Computed values

According to PBE, PtNiSi (No. 216) (-1.5% biaxial strain parallel to (110)) has an electronic DOS in a window of about ±0.2 eV centered on the Fermi energy of 0.487 states/eV per atom and an average electron speed at the Fermi level of 5.774 10⁵ m/s.

According to r2SCAN, Sr2FeTaO6 (P4/mmm) has an electronic DOS in a window of about ±0.2 eV centered on the Fermi energy of 0.144 states/eV per atom, a DOS spin polarization near EF of -67.48 % and a maximum site-projected spin moment of 3.995 μ_B.

According to PBE, TaMo6 (Fmmm) (+1% uniaxial strain along [010]) has an electronic DOS in a window of about ±0.2 eV centered on the Fermi energy of 0.540 states/eV per atom and a tension-positive uniaxial stress of 2.796 GPa.

At the PBEsol level, Ba2TaZrO6 (No. 123) (at 7.5 GPa) shows an electronic DOS in a window of about ±0.2 eV centered on the Fermi energy of 0.177 states/eV per atom.

According to PBEsol, VO2 (No. 141) has an electronic DOS in a window of about ±0.2 eV centered on the Fermi energy of 0.631 states/eV per atom, a DOS spin polarization near EF of 95.52 % and a maximum site-projected spin moment of 1.034 μ_B.

At the WC+SOC level, In3GaP4 (No. 47) shows an electronic DOS in a window of about ±0.2 eV centered on the Fermi energy of 0.360 states/eV per atom.

At the PBE level, TiWN (No. 156) (uniaxially strained by +1.5% along [0001]) shows an electronic DOS in a window of about ±0.2 eV centered on the Fermi energy of 0.453 states/eV per atom, an average electron speed at the Fermi level of 5.116 10⁵ m/s, an E_strain of 2.824 meV/atom and a tension-positive uniaxial stress of 4.825 GPa.

At the AM05 level, KCd4La (F-43m) shows an electronic DOS in a window of about ±0.2 eV centered on the Fermi energy of 0.738 states/eV per atom.

At the PBE level, Re2Cr (No. 164) (+2.4% biaxial strain parallel to (10-10)) shows an electronic DOS in a window of about ±0.2 eV centered on the Fermi energy of 1.161 states/eV per atom, an E_strain of 23.53 meV/atom and a direction-averaged in-plane stress σip (positive for tension) of 10.47 GPa.

At the PBE level, CoCu2Al6 (I4/mmm) (at 3 GPa) shows an electronic DOS in a window of about ±0.2 eV centered on the Fermi energy of 0.403 states/eV per atom.

At the vdW-DF2 level, MnCoPtNi (Pmmm) (+3% biaxial strain in the (001) plane) shows an electronic DOS in a window of about ±0.2 eV centered on the Fermi energy of 1.085 states/eV per atom, an average electron speed at the Fermi level of 2.948 10⁵ m/s, a DOS spin polarization near EF of -59.09 %, a maximum site-projected spin moment of 3.716 μ_B, an E_strain of 9.728 meV/atom and a direction-averaged in-plane stress σip (positive for tension) of 3.438 GPa.

According to LDA, CuAl (No. 187) (uniaxially strained by -0.75% along [0001]) has an electronic DOS in a window of about ±0.2 eV centered on the Fermi energy of 0.224 states/eV per atom, an average electron speed at the Fermi level of 8.626 10⁵ m/s, an E_strain of 0.517 meV/atom and a tension-positive uniaxial stress of -1.860 GPa.